Simulation summary

formula, space group, case, theory, result
HfVSe3Te, "Cm, #8", "two-dimensional crystal, layer count 1", rVV10, density of states within about 0.2 eV of the Fermi level 0.509 states/eV per atom; spin polarisation near the Fermi level 72.57 %; largest spin moment on one atom 1.382 μB
Zr5Ru4Ni (110), "P4/mmm, #123", thickness t = 9.1 Å, DFT-r2SCAN, density of states within about 0.2 eV of the Fermi level 0.724 states/eV per atom